Computed values

the gas-phase oxidative addition Ru(PhEt) + H2O → RuH(PhEt)(OH), PhEt: ethylbenzene; PW6B95-D3(BJ)//ωB97X-D3(BJ) (ωB97X-V for some structures) (remark: the same calculation in ωB97M-V missed its lab check on transition metals' reaction enthalpies); reaction enthalpy at 298 K -151.2 kJ/mol
gas-phase reaction Zr(iBu)(OMe)3 → ZrH(OMe)3 + Me2C=CH2; CCSD(T)//PBE0-D3(BJ) (remark: not checked against measurements); reaction enthalpy at 298 K 101.4 kJ/mol
gas-phase reaction MoOF4 + H2 → Mo(O)HF3 + HF; ωB97M(2)//PBE0-D3(BJ) (remark: not checked against measurements); reaction enthalpy at 298 K 107.6 kJ/mol
the gas-phase reaction Zr(NMe2)4 + H2S → Zr(NMe2)3(SH) + HNMe2; r2SCAN-D4//PBE0-D3(BJ) (remark: not checked against measurements); reaction enthalpy at 298 K -48.8 kJ/mol
gas-phase reaction Al(CH3CH(CH2)CH3)2(Me-amd) → Al(CH3CH(CH2)CH2)(Me-amd) + CH3CH(CH3)CH3, Me-amd: N,N'-dimethylacetamidinate; optB88-vdW//PBE0-D3(BJ) (remark: not checked against measurements); reaction enthalpy at 298 K 93.8 kJ/mol
gas-phase oxidative addition CoCp(CO) + CH4 → CoH(CH3)Cp(CO); PW6B95-D3(BJ)//ωB97X-D3(BJ) (remark: the same calculation in ωB97M-V missed its lab check on transition metals' reaction enthalpies; a species has a lower, rearranged form; a species is a high-lying singlet, not what would really form); reaction enthalpy at 298 K 73.8 kJ/mol
gas-phase reaction AsH2(vinyl) → AsH + C2H4; ωB97M(2)//PBE0-D3(BJ) (remark: not checked against measurements); reaction enthalpy at 298 K 132.6 kJ/mol
gas-phase oxidative addition Ir(MeCp) + CH3CH2I → Ir(C2H5)(MeCp)I; PW6B95-D3(BJ)//ωB97X-D3(BJ) (remark: the same calculation in ωB97M-V missed its lab check on transition metals' reaction enthalpies; strong spin-orbit coupling is left out); reaction enthalpy at 298 K -383.8 kJ/mol